Calculations on rhombohedral MgIn2N2 (space group R-3m, no. 166) with HSE06 yield a calculated band gap of 1.06 eV.
Calculations on triclinic BaCuAl3N4 (space group P-1, no. 2) with HSE06 yield a calculated band gap of 2.86 eV.
With HSE06, we obtain for monoclinic Si3O3N2 (space group Cc, no. 9) a calculated band gap of 6.58 eV.
With DD-r2SCANH with spin-orbit coupling, we obtain for orthorhombic Zn2SnGeN4 (space group Pmn21, no. 31) a calculated band gap of 2.18 eV.
With GW (G₀W₀@r2SCAN), we obtain for Sr2NF (space group R-3m) (start: r²SCAN) a calculated band gap of 2.89 eV.
As measured, Y3Al5O12 (Ia-3d) has an optical gap of 6.2 eV (garnet, approximate, ultraviolet absorption). Calculations on YAG (Y3Al5O12) (space group Ia-3d, no. 230) with HSE06 yield a calculated band gap of 6.26 eV.
With DD-r2SCANH with spin-orbit coupling, we obtain for monoclinic In2SeS2 (space group Cm, no. 8) a calculated band gap of 1.65 eV.
Calculations on orthorhombic Ba2ScIrO3 (space group Cmcm, no. 63) with r2SCAN yield a calculated band gap of 0.00 eV.